Calculated properties

[rev-vdW-DF2//r²SCAN+rVV10] (2×2)-O/Ir(111) (¼ ML, fcc hollow) after adsorption of 23.6 F per nm², reaction F(g) → F(surface), A = 1.02 nm² per surface cell (remark: r2SCAN+rVV10 missed its lab check; a rebuilt layer, which a real surface needn't reach): mean ΔE_rxn from zero up to this coverage = -3.10 eV